First-principles data

With PBEsol ΔSCF on r2SCAN geometries, we obtain for Ga on As's site next to Se on As's site in zinc-blende GaAs [F-43m] (charge -1, atom: As with 4 Ga at 2.43 to 2.48 Å, 4.0 Å from the defect) (remark: such values missed their lab check; one k-point can split like atoms by about 0.3 eV) an As 3d core-level shift relative to the perfect crystal of -0.35 eV.